Computed values

1. interstitial N at the Σ7 (321)[-111] symmetric tilt grain boundary in CsCl-type NiAl, 1.09 solute atoms per nm²: PBEsol (remark: not checked against measurements) segregation energy at the most favorable site relative to the corresponding bulk NiAl site, negative if segregating -1.09 eV